First-principles data

- BaCaZnIn in F-43m, Hf substituting for Ca, 1 in 8: hybrid DFT (HSE06) (remark: doubtful) density of states within about 0.4 eV of the Fermi level 0.543 states/eV per atom
- Ta-Nb-W compound TaNbW4 in P-3m1, no. 164, (11-20) surface plane, slab thickness = 6.8 Å: DFT (r2SCAN) density of states within about 0.2 eV of the Fermi level 0.808 states/eV per atom
- Ru-Co compound Ru2Co3 in Immm, no. 71: DFT-PBEsol net moment 0.8 μB per atom
- zirconium ruthenium phosphide ZrRu6P4 in P-6m2, no. 187, neutral V_{Ru} center (4-fold site), 33-atom simulation cell, with respect to the elemental phases: SOGGA (remark: doubtful: it includes the strain energy of another functional's geometry) defect formation energy 2.0 eV
- sodalite-type Sr4Al6O12S, Ge_{Al} center, on 1 of 12 sublattice sites: DFT (LDA) (remark: doubtful: it includes the strain energy of another functional's geometry) substitution energy 6.0 eV
- ScAs, (001) film, about 14 Å thick, with Y for the outermost Sc: DFT (LDA) density of states within about 0.2 eV of the Fermi level 0.143 states/eV per atom
- Ta-Rh compound TaRh3, (111) film, film thickness ~11 Å: hybrid DFT (HSE06) density of states within about 0.2 eV of the Fermi level 0.634 states/eV per atom
- orthorhombic CaTiO3 in Pnma, no. 62, Mo_{Ti} center, 12.5% Mo doping: DSH (remark: doubtful: differences from other cells or methods may come from unequal k-meshes, smearings or other settings) largest spin moment on one atom 1.191 μB